First-principles data

We ran r²SCAN on Hf4C3S (R-3m, no. 166) and found that its NN Hf–C separation is 2.22 angstrom and its NN Hf–S separation is 2.69 angstrom.
When CsLiTiBr6 (P312) is calculated with r2SCAN+rVV10, the NN Ti–Br separation is 2.51 angstrom, the NN Li–Br separation is 2.68 angstrom and the NN Cs–Br separation is 3.56 angstrom.
We ran r²SCAN on CuAmS2 (P2_1/c, no. 14) and found that its NN Cu–S separation is 2.30 angstrom and its NN Am–S separation is 2.80 angstrom.
We ran r²SCAN on Y2MgIr5B2 (P4/mbm, no. 127) and found that its NN Ir–B separation is 2.21 angstrom, its NN Y–B separation is 2.74 angstrom and its NN Mg–Ir separation is 2.76 angstrom.
We ran r²SCAN on MgAg9Al2 (P4/mmm, no. 123) and found that its NN Ag–Al separation is 2.85 angstrom, its smallest silver–silver separation d_min is 2.86 angstrom and its NN Mg–Ag separation is 2.89 angstrom.
We ran r²SCAN on LaPdAlSi2 (I-4m2) and found that its smallest silicon–silicon separation d_min is 2.40 angstrom, its NN Al–Si separation is 2.53 angstrom, its NN Pd–Si separation is 2.53 angstrom and its NN La–Si separation is 3.20 angstrom.
We ran r²SCAN on Y2NiIr3 (R-3m) and found that its NN Ni–Ir separation is 2.58 angstrom and its NN Y–Ir separation is 2.99 angstrom.
When La5Np2S12 (C2/m) is calculated with r2SCAN+rVV10, the NN Np–S separation is 2.58 angstrom and the NN La–S separation is 2.81 angstrom.
We ran r²SCAN on V2Co2Rh (P4/mbm) and found that its NN V–Co separation is 2.31 angstrom and its NN Co–Rh separation is 2.60 angstrom.
When CuAu5 (C2/m, no. 12) is calculated with r²SCAN, the NN Cu–Au separation is 2.76 angstrom and the smallest gold–gold separation d_min is 2.79 angstrom.
When Ag2PbMnBr8 (P2/m, no. 10) is calculated with r2SCAN+U+rVV10, the NN Mn–Br separation is 2.64 angstrom, the NN Ag–Br separation is 2.68 angstrom and the NN Pb–Br separation is 2.91 angstrom.
We ran r²SCAN on W5Mo7 (C2/m, no. 12) and found that its smallest molybdenum–molybdenum separation d_min is 2.73 angstrom and its NN W–Mo separation is 2.73 angstrom.
We ran r²SCAN on LaMg3Ag (Pnma, no. 62) and found that its NN Mg–Ag separation is 2.76 angstrom and its NN La–Ag separation is 3.30 angstrom.
We ran r2SCAN+rVV10 on Tl2AgCuI4 (I-42m, no. 121) and found that its NN Cu–I separation is 2.65 angstrom, its NN Ag–I separation is 2.86 angstrom and its NN Tl–I separation is 3.50 angstrom.
We ran r2SCAN+rVV10 on ZrBi2 (C2/m, no. 12) and found that its NN Zr–Bi separation is 3.07 angstrom.
When Tl2AgCuBr6 (P21/c) is calculated with r2SCAN+U+rVV10, the NN Cu–Br separation is 2.42 angstrom, the NN Ag–Br separation is 2.57 angstrom and the NN Tl–Br separation is 3.38 angstrom.
When YScGa4 (Immm, no. 71) is calculated with r²SCAN, the smallest gallium–gallium separation d_min is 2.39 angstrom, the NN Sc–Ga separation is 3.08 angstrom and the NN Y–Ga separation is 3.09 angstrom.
We ran r²SCAN on LaNiPdAl5 (Imm2, no. 44) and found that its NN Ni–Al separation is 2.27 angstrom, its NN Pd–Al separation is 2.39 angstrom and its NN La–Ni separation is 3.22 angstrom.
We ran r2SCAN+U+rVV10 on MnC5O5I (Cmcm, no. 63) and found that its NN C–O separation is 1.14 angstrom, its NN Mn–C separation is 1.82 angstrom and its NN Mn–I separation is 2.73 angstrom.
When CaMg2In4 (I4/mmm) is calculated with r²SCAN, the smallest magnesium–magnesium separation d_min is 2.95 angstrom, the smallest indium–indium separation d_min is 3.06 angstrom and the NN Ca–In separation is 3.27 angstrom.
We ran r2SCAN+rVV10 on C7H11O15S2Sc3 (P-1) and found that its NN H–O separation is 0.96 angstrom, its NN H–C separation is 1.08 angstrom, its NN C–O separation is 1.25 angstrom, its smallest carbon–carbon separation d_min is 1.38 angstrom, its NN O–S separation is 1.44 angstrom and its NN Sc–O separation is 2.03 angstrom.
When FeMoCl6 (P-31c) is calculated with r2SCAN+U+rVV10, the NN Fe–Cl separation is 2.40 angstrom and the NN Mo–Cl separation is 2.46 angstrom.
We ran r2SCAN+U on Li5Cr3(PO4)4 (P1, no. 1) and found that its NN P–O separation is 1.51 angstrom, its NN Li–O separation is 1.89 angstrom and its NN Cr–O separation is 1.93 angstrom.
When V3WCr4 (P4/mmm, no. 123) is calculated with r²SCAN, the NN V–Cr separation is 2.54 angstrom and the NN W–Cr separation is 2.59 angstrom.